{"compound": "gaseous HfEt", "system": "name: ethylhafnium", "method": "B2GP-PLYP-D3(BJ)//ωB97X-D3(BJ)", "remark": "not checked against measurements", "IP_vert [eV]": 6.27, "adiabatic ionization energy (rearranged cation) [eV]": 6.26}